ordered NaTa₀.₅Nb₀.₅O₃ (R3) was studied in r2SCAN, where its m_e* equals 0.76 m_0.
CdMnS₂ (P3m1) was studied in PBE (remark: not the ground state), where its largest on-site spin moment equals 4.332 Bohr magnetons.